{"formula": "an O vacancy with added H and F near the interface of amorphous SiO2 on amorphous InGaZnO4", "case": "1.2 Å into the amorphous InGaZnO4 from interface 2", "xc": "HISS", "remark": "one site in one model; a metastable level in HSE06; the same calculation in HSE06 missed its lab check", "transition level above valence band of amorphous InGaZnO4 (+1/0) [eV]": 2.37}